Calculated properties

r2SCAN+rVV10 run on monoclinic Sr4CrSe5 in No. 11 finished: mass per unit volume = 4.58 g cm⁻³, cohesive energy of the solid = 4.50 eV/atom
DFT (PBE) run on orthorhombic Rb2HfS3 in No. 36 finished: mass per unit volume = 3.22 g cm⁻³, ΔE vs. competing phases = 10 meV per atom, cohesive energy of the solid = 4.28 eV/atom